Calculated properties

Task: estimate the r²SCAN result for Ba2ZnGe3 (#69).
Answer: average Bader charge of Ba 1.21 e, average Bader charge of Zn -0.11 e and average Bader charge of Ge -0.77 e

Task: estimate the r²SCAN result for Nb3CrGa2C2 (P3m1).
Answer: enthalpy of formation -0.5 eV per atom

Q: What does r²SCAN give for ZnGaON (#156)?
A: The calculated energy gap is 0.1 eV.

Q: What does r²SCAN give for CeAcPa2O8 (#119)?
A: The enthalpy of formation is -3.9 eV per atom.

Task: estimate the r²SCAN result for La2Ni3GaSn4 (P-4m2).
Answer: mean imaginary part of the interband dielectric function from 800 to 2500 nm 26

Q: What does r2SCAN+U give for MnOF2 (#14)?
A: The second-order elastic constant C46 is -7.4 GPa.

Task: estimate the r²SCAN result for HfZr2Pd4As4 (Pm).
Answer: Drude plasma energy ħΩ_p 0.99 eV, rms Fermi velocity ⟨v_F²⟩^(1/2) 2.67 ×10⁵ m/s, ρ·λ 144 ×10⁻¹⁶ Ω m², minimum plasma frequency 0.74 eV, maximum plasma frequency 1.10 eV and resistivity × MFP along the best axis 106 ×10⁻¹⁶ Ω m²

Task: estimate the r²SCAN result for Nb2Te4O13 (#2).
Answer: electron DOS mass m_de 3.8 m₀, conduction-band effective DOS at 300 K 1.9e+20 cm^-3, spacing of the two lowest CBs 0.02 eV, effective mass of holes 12 m₀, m*_DOS,h 7.8 m₀ and effective density of states in the valence band at 300 K 5.4e+20 cm^-3

Task: estimate the r2SCAN+rVV10 result for Sr2YbSbBr3 (P4/mmm).
Answer: hole effective mass along the c axis 14 m₀

Q: What does r²SCAN give for GdZnGa (#194)?
A: The DOS(E_F) is 0.52 per eV per atom.

Task: estimate the r2SCAN+rVV10 result for C12H16FNO4 (#2).
Answer: second-order elastic constant C44 7.1 GPa, second-order elastic constant C55 12.0 GPa, second-order elastic constant C66 6.6 GPa, second-order elastic constant C14 -0.2 GPa, second-order elastic constant C15 -5.5 GPa and second-order elastic constant C16 -4.9 GPa

Task: estimate the r²SCAN result for Ti2GaSi3 (#38).
Answer: calculated energy gap 0.0 eV

Task: estimate the r2SCAN + spin-orbit coupling result for LaIrH6 (#166).
Answer: spin splitting ΔE_VB 0.00 meV, k-linear spin-splitting coefficient of the valence band 0.00 eV Å, spin-orbit-induced spin splitting in the conduction band 0.00 meV and spin-splitting strength α in the conduction band 0.00 eV Å

Task: estimate the r²SCAN result for Ca2PdPt3 (R-3m).
Answer: volume per atom 19 Å3/atom

Task: estimate the r2SCAN+rVV10 result for magnesium antimonide (Mg3Sb2) (#43).
Answer: Sb 5s PDOS per atom integrated over occupied states 1.8, centre of gravity of the occupied Sb 5s states with respect to the top of the valence band -9.20 eV, Sb 5p PDOS per atom integrated over occupied states 4.9 and centre of gravity of the occupied Sb 5p states with respect to the top of the valence band -2.26 eV

Task: estimate the HSE result for Li2ScInS4 (P2/m).
Answer: calculated smallest direct gap 2.52 eV and calculated E_g^SOC 2.27 eV

Q: What does r2SCAN+U+rVV10 give for RbCaCrCl6 (#163)?
A: The effective density of states in the valence band at 300 K is 8e+20 cm^-3, the energy offset ΔE to the next same-spin valence band is 0.00 eV and the splitting between the highest spin-up and highest spin-down valence states is 0.28 eV.

Task: estimate the r²SCAN result for Rb2RuF8 (C2/m).
Answer: E_above_hull 43 meV/atom, cohesive energy 3.60 eV per atom and ρ_calc 3.19 g/cm^3

Q: What does r²SCAN give for Nb4Al (#69)?
A: The imaginary part of the interband dielectric function at 3 eV is 17 and the imaginary part of the interband dielectric function at 5 eV is 15.

Task: estimate the r²SCAN result for Ag3Bi3TiS8 (R-3m).
Answer: electron DOS mass m_de 6.4 m₀, conduction-band effective DOS at 300 K 4.1e+20 cm^-3, spacing of the two lowest CBs 0.02 eV, effective mass of holes 0.26 m₀, m*_DOS,h 0.68 m₀ and effective density of states in the valence band at 300 K 1.4e+19 cm^-3

Q: What does r2SCAN+rVV10 give for Li3Nd2SmTe6 (#12)?
A: The VB1–VB2 splitting is 0.08 eV.

Q: What does r²SCAN give for Mn2Ru3Ga (Cmmm)?
A: The N_3d(E_F) of Mn in states/(eV·Mn atom) is 0.46, the N_4d(E_F) of Ru in states/(eV·Ru atom) is 0.90, the N_4s(E_F) of Ga in states/(eV·Ga atom) is 0.027 and the N_4p(E_F) of Ga in states/(eV·Ga atom) is 0.15.

Q: What does r²SCAN give for Yb2NCl3 (#2)?
A: The volume per atom is 23 Å3/atom.

Task: estimate the r²SCAN result for La2Rh3PdSn2 (#156).
Answer: real part ε_1 of the complex permittivity for 633 nm light -1.6 and imaginary permittivity ε″ at 633 nm 16

Task: estimate the r²SCAN result for Mn3Co5 (Cmmm).
Answer: enthalpy of formation -0.1 eV per atom

Q: What does HSE give for ZnAuO2 (#2)?
A: The calculated energy gap is 1.7 eV.

Q: What does HSE give for CaSnB12 (#225)?
A: The calculated smallest direct gap is 0.89 eV, the calculated E_g^SOC is 0.89 eV and the calculated E_g^dir (with SOC) is 0.89 eV.

Q: What does r²SCAN give for SrLaSn (P63/mmc)?
A: The average Bader charge of Sr is 1.12 e, the average Bader charge of La is 1.06 e and the average Bader charge of Sn is -2.17 e.

Task: estimate the r²SCAN result for Sr3Au2Ga4 (#12).
Answer: ρ × λ (worst axis) 28.3 ×10⁻¹⁶ Ω m²

Task: estimate the r2SCAN+rVV10 result for HfNb2Se6 (#12).
Answer: magnitude of e²qQ/h at the Nb site 51.7 MHz and frequency of the uppermost Nb NQR line 8.35 MHz

Q: What does r²SCAN give for alpha-dicobalt silicide?
A: The N_3d(E_F) of Co in states/(eV·Co atom) is 0.59 and the N_3p(E_F) of Si in states/(eV·Si atom) is 0.13.

Q: What does r2SCAN+U give for Na2Cu2TeO6 (#12)?
A: The Cu-site μ_spin magnitude (incl. SOC) is 0.68 μB.